When a substitutional Ba impurity at the Mo site in 2H-MoSe<sub>2</sub> is calculated with hybrid DFT (HSE06), the transition level above valence band (-1/-2) is 0.90 eV and the transition level below conduction band (-1/-2) is 0.51 eV. When the α-PbO<sub>2</sub>-type polymorph of TiO<sub>2</sub> with 1 Sc-for-Ti and 1 Cl-for-O substitutions in 16 f.u. (lowest arrangement found, stress-free) is calculated with DFT (LDA) (remark: the same calculation in r2SCAN+rVV10 missed its lab check; the rutile cell can't hold a distortion that may lower it; these methods wrongly put other TiO2 phases below rutile; the α-PbO2-type cell's phonons weren't tested), the energy relative to the rutile phase is -10.1 meV per formula unit. When the adsorbate cyclo[C(CH<sub>2</sub>CH<sub>3</sub>)(Si)CHCHCHCH] on a CoSi<sub>2</sub>(110) slab with Co and Si both in the terminating layer is calculated with rev-vdW-DF2, the net Bader charge on the adsorbate is 0.18 e, the work function change on adsorption (one adsorbate per 1.21 nm²) is -0.72 eV and the highest harmonic wavenumber of the adsorbate is 3134 cm-1. We ran RPBE ΔSCF on r2SCAN+rVV10 geometries on a Zr atom (bonded to 3 N and 5 C, and to Al of the surface) of intact adsorbed ZrCp(NMe2)3 on bare (111)-oriented aluminum surface (coverage 0.91 per nm²) (remark: its lab check passed, but had no case like this; partly dissociated, with a bond stretched by over 18%; its calibration, in a metal, may not carry over; less sure for a transition metal in a compound) and found that its core-level Zr 3d5/2 binding energy (from the Fermi level, calibrated to one measured line) is 180.59 eV. When an O atom (bonded to 4 In; 3.10 Å from the defect) at an O vacancy holding one H (charge -1; as H on metal; the missing O was bonded to 3 In; nearest metals In at 2.1 Å, In at 2.2 Å, In at 2.3 Å, Zn at 3.1 Å and Zn at 3.2 Å) in amorphous InZnO_x (In/Zn = 1/1) is calculated with LAK on r2SCAN geometries (remark: such values missed their lab check; a learned potential made the glass; it may ionize in a larger cell; metals trap two of the electrons, and in HSE06 such forms are almost never as stable as charge +1), the quadrupole coupling C_Q of ¹⁷O is -3.91 MHz. When P_Si near the SiO<sub>2</sub>/Si<sub>3</sub>N<sub>4</sub> interface (0.9 Å into the amorphous SiO2 from interface 2, at a site bonded to 1 N + 3 O) is calculated with hybrid DFT (HSE06) (remark: one site in one model; this method missed its lab check), the effective correlation energy U (charge 0) is -0.37 eV. When interstitial Pd in zinc-blende ZnS (F-43m) (in the lowest form on its migration path) is calculated with DFT (r2SCAN) (remark: not checked against measurements), the isotropic principal value of the elastic dipole (positive if it expands the crystal) (charge 0) is 5.3 eV. We ran RPBE//rev-vdW-DF2 on the dissociation of adsorbed CH<sub>3</sub>CH(CH<sub>3</sub>)OH into adsorbed CH<sub>3</sub>CH(CH<sub>3</sub>)O and H on CH<sub>2</sub>CHCH<sub>2</sub>-precovered Rh(111) (3.0 CH<sub>2</sub>CHCH<sub>2</sub> per nm²) (1.01 nm² cell) (remark: any barrier to entering the layer is left out) and found that its energy of the transition state relative to the gas-phase reactant is 1.58 eV. When the reaction Si2H6* → SiH3SiH2* + H* on Si-terminated Mo3Si(110) precovered with 3.0 CO per nm² (1.35 nm² cell) is calculated with RPBE//rev-vdW-DF2 (remark: not checked against measurements; an adsorbate has partly split), the reaction energy (each species adsorbed separately) is -0.34 eV. We ran HISS on the N_O centre near the interface of Al<sub>2</sub>O<sub>3</sub>-capped Al<sub>0.25</sub>Ga<sub>0.75</sub>N(0001) (1.0 Å into the amorphous Al2O3 from interface 1, the Ga face, (0001), of Al0.25Ga0.75N against Al2O3, at a site bonded to 2 Al + 1 Ga) (remark: one site in one model; the same calculation in HSE06 missed its lab check) and found that its transition level above valence band of Al0.25Ga0.75N (0/-1) is 2.99 eV. We ran hybrid DFT (HSE06) on C on Ge's site next to Ga on Ge's site in diamond-cubic Ge (Fd-3m) (in its lowest form at each charge) and found that its change in formation energy at a hydrostatic volume change of -1.5% (charge -1, Fermi level at the valence band top) is -191 meV, its change in formation energy at a hydrostatic volume change of +1.5% (charge -1, Fermi level at the valence band top) is 182 meV, its change in formation energy at -2% biaxial strain in the (001) plane in the most favourable orientation (charge -1, Fermi level at the valence band top) is -443 meV, its change in formation energy at +2% biaxial strain in the (001) plane in the most favourable orientation (charge -1, Fermi level at the valence band top) is 128 meV, its change in formation energy at -1% strain under uniaxial stress along [110] in the most favourable orientation (charge -1, Fermi level at the valence band top) is -151 meV and its change in formation energy at +1% strain under uniaxial stress along [110] in the most favourable orientation (charge -1, Fermi level at the valence band top) is 32 meV. We ran ωB97X-D3(BJ) on the gas-phase oxidative-addition TS for NiCl<sub>2</sub> + CH<sub>4</sub> → NiH(CH<sub>3</sub>)Cl<sub>2</sub> (triplet path) and found that its C-H distance (breaking bond) is 2.89 Å, its C-H Mayer bond order (breaking bond) is 0.00, its Ni-C distance (forming bond) is 2.20 Å, its Ni-C Mayer bond order (forming bond) is 0.50, its Ni-H distance (forming bond) is 1.40 Å and its Ni-H Mayer bond order (forming bond) is 0.78. We ran r2SCAN+rVV10 with PBEsol's Born charges and ε∞ on a CaTiO<sub>3</sub>–CaHfO<sub>3</sub> perovskite superlattice with (111) orientation (2 and 2 cation planes in turn, stress-free, space group Pc, pseudocubic axes a ≤ b ≤ c, single domain at 0 K and fixed strain) (remark: this method missed its lab check; r2SCAN+rVV10 overestimates undoped CaTiO3's permittivity) and found that its mean static permittivity is 64.9, its static permittivity normal to the layers is 52.4, its static permittivity along a is 70.0, its static permittivity along b is 62.3 and its static permittivity along c is 62.3. When the band of the antisymmetric N-C stretch of CH3 bonded to N (one mode per cell) at the reacting site after the step SiMe3(NMe2) → SiMe3* + NMe2* on bare α-Al2O3(0001) (1.4 nm² cell) is calculated with DFT-PBEsol (remark: not checked against measurements; other bonds also changed, which the equation doesn't show; the product may have lower forms; rough, from few k-points), the infrared intensity (per cell, summed over both in-plane directions) is 16 km/mol. We ran harmonic transition-state theory on RPBE//rev-vdW-DF2 on the reaction Ni(tmeda)(C2H4)Cl* → Ni(tmeda)Cl* + C2H4* on Ni(111) (tmeda: tetramethylethylenediamine) (remark: the path may rise further; only an estimate, as no saddle converged; further bonds break past the saddle) and found that its log10 of the forward rate constant in s⁻¹ (200 °C) is 13.0, its log10 of the forward rate constant in s⁻¹ (300 °C) is 13.1, its log10 of the forward rate constant in s⁻¹ (400 °C) is 13.1 and its log10 of the backward rate constant in s⁻¹ (300 °C, per site at unit coverages) is 2.8. We ran transition-state theory with Eckart tunneling on CCSD(T)//ωB97X-D3(BJ) on the gas-phase silylation IrCl(CO)3 + SiH2Cl2 → Ir(SiHCl2)(CO)3 + HCl (remark: not checked against measurements; its basis overbinds saddles with such heavy atoms, so the barrier is probably too low) and found that its log10 of the rate constant in cm³ molecule⁻¹ s⁻¹ (100 °C, high-pressure limit) is -22.1, its log10 of the rate constant in cm³ molecule⁻¹ s⁻¹ (200 °C, high-pressure limit) is -20.6, its log10 of the rate constant in cm³ molecule⁻¹ s⁻¹ (300 °C, high-pressure limit) is -19.6 and its log10 of the rate constant in cm³ molecule⁻¹ s⁻¹ (400 °C, high-pressure limit) is -18.8.